Computed values

| compound | case | theory | remark | Te 3d BE shift referenced to the tellurium-on-arsenic defect with charge +1 [eV] |
|---|---|---|---|---|
| zinc-blende aluminum arsenide | pair made of As-site Te and an Al vacancy defect, charge -2, atom: Te with 3 Al at 2.63 Å, part of the defect | HSE06 ΔSCF on r2SCAN geometries | such values missed their lab check, which had only other elements; one k-point can split like atoms by about 0.3 eV | -1.56 |